PET-MAD-S 1.6 (machine-learned potential) run on Li2Au (I4/mcm) finished: volume = 17.6 Å³/atom